Simulation summary

* α-cristobalite SiO2(101) with 4.9 single silanols per nm², reaction O-Sn(iPr)(NMe2)2* + NH3 → O-Sn(iPr)(NH2)(NMe2)* + HNMe2 (co-reactant's ligand exchange; following O-H* + Sn(iPr)(NMe2)3 → O-Sn(iPr)(NMe2)2* + HNMe2; the grafted Sn is bonded to one O of the surface), 1.63 nm² cell: r2SCAN+rVV10 (remark: the saddle covers only part of the step) lower bound on the imaginary frequency of the transition state 343 1/cm